Simulation summary

- RuCl(CO)* → RuCl* + CO* on Ru/Si-terminated RuSi(110) with the CsCl structure: RPBE//rev-vdW-DF2 activation energy (Ea) relative to the adsorbed reactant state 0.98 eV
- elementary step CH3NCH* → CH3NC* + H* on the Si-terminated (011) surface of MnP-type RhSi (axes b < a < c): rev-vdW-DF2 (remark: this method missed its lab check) activation energy (Ea) relative to the adsorbed reactant state 1.19 eV
- the reaction cyclo[C(CH2)CHCHCHCH]* → cyclo[C(CH)CHCHCHCH]* + H* on Rh(111): r2SCAN+rVV10//rev-vdW-DF2 (remark: the same calculation in rev-vdW-DF2 missed its lab check; the slab's lower magnetic state isn't used) activation energy (Ea) relative to the adsorbed reactant state 0.96 eV, apparent activation energy relative to the gas-phase reactant -3.23 eV
- the reaction chain-C6* → CCCC* + C2* on Si-terminated PtSi(011) (axes b < a < c), chain-C6: a chain of bare carbon atoms: rev-vdW-DF2 (remark: this method missed its lab check) activation energy (Ea) relative to the adsorbed reactant state 2.01 eV
- BH_ads → B_ads + H_ads on the (111) surface of iridium: optB88-vdW//rev-vdW-DF2 (remark: the same calculation in rev-vdW-DF2 missed its lab check) activation energy (Ea) relative to the adsorbed reactant state 0.48 eV
- reaction Al(Me-amd)(CH3)2* → Al(Me-amd)(CH3)* + CH3* on Ru(10-11), Me-amd: N,N'-dimethylacetamidinate: r2SCAN+rVV10//rev-vdW-DF2 (remark: the same calculation in rev-vdW-DF2 missed its lab check; the saddle is mainly another motion than the bond's breaking) activation energy (Ea) relative to the adsorbed reactant state 0.06 eV, apparent activation energy relative to the gas-phase reactant -3.56 eV
- elementary step Al(N(CH3)2)Cl* → N(CH3)2* + AlCl* on RuAl(100) (Al termination): optB88-vdW//rev-vdW-DF2 (remark: the same calculation in rev-vdW-DF2 missed its lab check) activation energy (Ea) relative to the adsorbed reactant state 1.06 eV
- the reaction MoO2(NH2)* → MoO(NH)(OH)* on Mo/N-terminated β-Mo2N(001): RPBE//rev-vdW-DF2 activation energy (Ea) relative to the adsorbed reactant state 1.63 eV